DFT results

At the r2SCAN+rVV10 level, the band of the Zr-F stretch of F bonded to Zr (6 modes per cell) on fluorinated monoclinic ZrO2(-111), with 18.0 F per nm² (1.3 nm² cell) (remark: not checked against measurements) shows an infrared intensity (per cell, field normal to the surface) of 320 km/mol. According to DFT-PBEsol, the band of the antisymmetric C-H stretch of CH3 bonded to N (the higher in wavenumber of 2 such; 3 modes per cell) at the reacting site after the step Si-H* + HfCp(NMe2)3 → Si-Hf(C5H5)(NMe2)2* + HNMe2 on H–Si(100)(2×1) with one Si–H bond per dimer atom (1.2 nm² cell) (remark: not checked against measurements; the product may have lower forms; rough, from few k-points) has an infrared intensity (per cell, summed over both in-plane directions) of 60 km/mol.